low-density a-InGaZnO₄ model with ρ = 5.53 g·cm⁻³, In atom (with a share of the trapped electrons; neighbours O at 2.16, 2.18, 2.18 and 2.34 Å; nearest metal Zn at 2.57 Å; 2.91 Å from the defect) at interstitial H (charge -1; as a hydroxyl; nearest metals Ga at 2.4 Å, Zn at 2.5 Å, Ga at 2.7 Å, In at 2.9 Å and Zn at 3.0 Å)
functional: LAK ΔSCF on r²SCAN geometries
remark: not checked against measurements; a learned potential made the glass; metals trap two of the electrons, and in HSE06 such forms are almost never as stable as charge +1; includes a lasting rearrangement of the glass; without the cell's charged background, about 0.2 eV higher per unit of positive charge
core-level In 3d binding-energy shift (relative to its element's mean in the defect-free film): -0.75 eV

amorphous multicomponent oxide with In, Ga and Zn cations in a mole ratio of 2:1:1, In atom (with a share of the trapped electrons; neighbours O at 2.14, 2.16 and 2.22 Å; nearest metal In at 2.72 Å; 3.39 Å from the defect) at interstitial H (charge -1; as a hydroxyl; nearest metals Zn at 2.5 Å, Zn at 2.6 Å, Ga at 2.7 Å, In at 2.8 Å and Ga at 3.0 Å)
functional: r²SCAN ΔSCF
remark: not checked against measurements; a learned potential made the glass; the structure isn't a minimum in HSE06; metals trap two of the electrons, and in HSE06 such forms are almost never as stable as charge +1; includes a lasting rearrangement of the glass; without the cell's charged background, about 0.2 eV higher per unit of positive charge
core-level In 3d binding-energy shift (relative to its element's mean in the defect-free film): 0.04 eV